Computed values

[LAK] InScSTe2, sheet, -2% biaxial strain in its plane (remark: doubtful): CBM depth below vacuum = 4.5 eV
[HSE06] HfS2, sheet, +0.75% uniaxial strain in its plane, at right angles to a shortest lattice vector: CBM depth below vacuum = 4.9 eV
[r2SCAN] Hf4PtS8TeSe, free-standing 2D crystal (remark: doubtful: the k-points may have missed a band edge, or a crossing of bands): CBM depth below vacuum = 5.0 eV
[r2SCAN] HfSeTe, free-standing 2D crystal: CBM depth below vacuum = 4.7 eV
[PBEsol+D3] Sb2Se3, sheet, +2% biaxial strain in its plane: CBM depth below vacuum = 4.5 eV
[WC] GeBi2S2Te2, free-standing 2D crystal, +1.6% in-plane uniaxial strain perpendicular to the shortest lattice vector (remark: doubtful): CBM depth below vacuum = 4.7 eV
[TPSS] ordered W0.5Mo0.5S2, free-standing 2D crystal, +1% in-plane uniaxial strain perpendicular to the shortest lattice vector: CBM depth below vacuum = 4.1 eV
[r2SCAN] thallium bromide (TlBr), free-standing 2D crystal: CBM depth below vacuum = 2.0 eV
[HSE06] molybdenum diselenide (MoSe2), free-standing 2D crystal: CBM depth below vacuum = 3.6 eV
[PBE] ordered HfS0.25Se1.75, free-standing 2D crystal: CBM depth below vacuum = 5.0 eV
[HSE03] MnSb2F12, free-standing 2D crystal: CBM depth below vacuum = 5.5 eV
[PBE0@PBE] molybdenum ditelluride (MoTe2), free-standing 2D crystal, uniaxial strain ε_xx = +2.4%, x ∥ shortest lattice vector: CBM depth below vacuum = 3.1 eV
[PBE] SnBiSbTe4, free-standing 2D crystal, +2% in-plane uniaxial strain perpendicular to the shortest lattice vector: CBM depth below vacuum = 4.5 eV
[revPBE] InGaSeTe, sheet (remark: doubtful): CBM depth below vacuum = 3.4 eV
[HSE06] ordered AlSe0.5S0.5, free-standing 2D crystal, lattice fixed to that of Ga2SeS: CBM depth below vacuum = 3.8 eV
[r2SCAN] WSeTe, free-standing 2D crystal (remark: doubtful): CBM depth below vacuum = 4.1 eV